Computed values

Ag at the Σ5(001) twist GB in fcc Cu, substitutional solute on the Cu site, 1.56 atoms nm⁻² by DFT (r2SCAN) -> smallest distance between an silver atom and any copper atom 2.65 Å, net Bader charge of the Ag solute atom -0.12 e, additional expansion perpendicular to the boundary plane vs. the clean boundary 0.06 Å